- cubic cadmium selenide (100)/chalcopyrite copper aluminum ditelluride (001) heterojunction, lattice match 2: r²SCAN+rVV10 (remark: not checked against measurements) valence offset (film less substrate) -1.27 eV, conduction offset (film less substrate) -1.91 eV
- triclinic In4Sn3O12(01-1)/trigonal zirconium disulfide (0001) heterojunction: r²SCAN+rVV10 with HSE06 band edges valence offset (film less substrate) -1.16 eV, conduction offset (film less substrate) -0.06 eV
- F-43m BN(110) on P-3m1 AgScSe2(10-12): r²SCAN+rVV10 with HSE06 band edges valence offset (film less substrate) -2.74 eV, conduction offset (film less substrate) 1.70 eV
- cubic zinc selenide (100)/cubic lanthanum nitride (100) heterojunction: r²SCAN+rVV10 with HSE06 band edges valence offset (film less substrate) -0.43 eV, conduction offset (film less substrate) 1.27 eV